DFT results

| compound | symmetry | theory | lowest zone-centre optic mode frequency (negative when imaginary) [cm⁻¹] |
|---|---|---|---|
| intermetallic MoRu<sub>2</sub>Al | Fm-3m | PBEsol | 149.1 |